Calculated properties

Formula	Symmetry	Functional	Remark	E<sub>mix</sub> (ref. Sb<sub>3</sub>O<sub>7</sub>F and Nb<sub>3</sub>O<sub>7</sub>F, both Cmmm) [meV/atom]
F1 Nb1 O7 Sb2	Cmmm	PBE	doubtful: the cell and its end members may not have kept one structure	66.67